Simulation summary

With DFT-r2SCAN, we obtain for ZnCaAs in #12 a ΔE(VB1–VB2) of 1.90 eV.
With DFT-r2SCAN, we obtain for Zn2PtY in #63 a daylight transmission at 10 nm thickness of 32 %, a hyperbolic bandwidth of 0.00 eV and a mean imaginary dielectric constant ε₂ due to interband transitions at wavelengths of 800 to 2500 nm of 38.
With r2SCAN+rVV10, we obtain for Rb6Au2I3Cl in C2/m a formation enthalpy of -1.27 eV/atom.
Calculations on PmBr2F in #160 with r2SCAN+rVV10 yield an ab-plane effective electron mass of 0.69 m_0 and a me*[001] of 3.2 m_0.